Rb2SrMgBi2 [P-4m2], on the lattice of Cs2SrMgBi2 by MACE-MPA-0 (machine-learned potential) → minimum optical phonon frequency ω_min at the Γ point (imaginary modes negative) 41.79 cm^-1
trigonal Hf₂ZrS₃Te₃ [P3m1, #156] by rVV10 → ΔH_f -1.22 eV/atom
rhombohedral Ca₂AsPS₆ [R3, #146], (0001)-plane biaxial strain: -0.5% by HSE06+D3 → theoretical band gap 3.47 eV
monoclinic Li₂SnPbSe₃ [Cm, #8] by DFT-PBEsol → bulk elastic modulus 25 GPa
cubic MgGdCu₂ [Fm3̄m, #225] by SevenNet-l3i5 (machine-learned potential) → G_H 23.82 GPa, E_Hill 63.92 GPa, elastic stiffness c11 96.83 GPa, elastic stiffness c12 52.67 GPa, elastic stiffness c44 25.05 GPa, Voigt-Reuss-Hill Poisson ratio ν_VRH 0.342
orthorhombic Rb₂NaAgTiSe₄ [C222, #21] by DFT-r2SCAN → V/N 31.6 Å³ per atom
AlB2-type ZrB2 [P6/mmm], -0.5% biaxial strain in the (10-10) plane by DFT-r2SCAN (remark: without LO-TO splitting) → maximum zone-center phonon frequency (no LO-TO splitting) 788 cm^-1
tetragonal HfTa₂Nb₃C₆ [P4/mmm, #123] by DFT-PBEsol → bulk elastic modulus 316 GPa